First-principles data

When Ag2Mg3Sc (P6_3/mmc) is calculated with r²SCAN, the Sc 3d partial density of states at the Fermi level per eV per Sc atom is 1.97 and the Ag 4d partial density of states at the Fermi level per eV per Ag atom is 0.049.

When Ag3CaIn2 (P6_3/mmc) is calculated with r²SCAN, the Ca 3d partial density of states at the Fermi level per eV per Ca atom is 0.54, the Ag 4d partial density of states at the Fermi level per eV per Ag atom is 0.054, the In 5s partial density of states at the Fermi level per eV per In atom is 0.076 and the In 5p partial density of states at the Fermi level per eV per In atom is 0.57.

When Bi3Fe2La7 (Cmmm) is calculated with r2SCAN+rVV10, the La 5d partial density of states at the Fermi level per eV per La atom is 0.53, the La 4f partial density of states at the Fermi level per eV per La atom is 0.071, the Fe 3d partial density of states at the Fermi level per eV per Fe atom is 0.40, the Bi 6s partial density of states at the Fermi level per eV per Bi atom is 0.008 and the Bi 6p partial density of states at the Fermi level per eV per Bi atom is 0.082.

When CrFe2Zn (Cmm2) is calculated with r²SCAN, the Cr 3d partial density of states at the Fermi level per eV per Cr atom is 0.90, the Fe 3d partial density of states at the Fermi level per eV per Fe atom is 0.46 and the Zn 3d partial density of states at the Fermi level per eV per Zn atom is 0.014.

We ran r²SCAN on Cu3LaZn (I4mm) and found that its La 5d partial density of states at the Fermi level per eV per La atom is 1.08, its La 4f partial density of states at the Fermi level per eV per La atom is 0.094, its Cu 3d partial density of states at the Fermi level per eV per Cu atom is 0.075 and its Zn 3d partial density of states at the Fermi level per eV per Zn atom is 0.007.

When Ba3Bi4 (Cmcm) is calculated with r2SCAN+rVV10, the Ba 5d partial density of states at the Fermi level per eV per Ba atom is 0.14, the Bi 6s partial density of states at the Fermi level per eV per Bi atom is 0.021 and the Bi 6p partial density of states at the Fermi level per eV per Bi atom is 0.23.

We ran r²SCAN on CoIr6Ru (P4/mmm) and found that its Co 3d partial density of states at the Fermi level per eV per Co atom is 0.93, its Ru 4d partial density of states at the Fermi level per eV per Ru atom is 0.80 and its Ir 5d partial density of states at the Fermi level per eV per Ir atom is 0.65.

When In2Pd9Ta (P4/mmm) is calculated with r²SCAN, the Ta 5d partial density of states at the Fermi level per eV per Ta atom is 0.33, the Pd 4d partial density of states at the Fermi level per eV per Pd atom is 0.17, the In 5s partial density of states at the Fermi level per eV per In atom is 0.094 and the In 5p partial density of states at the Fermi level per eV per In atom is 0.15.